Calculated properties

r2SCAN meta-GGA run on YAl3Ge3 [R-3, rhombohedral], (11-26) facet finished: E_vac − EF = 3.5 eV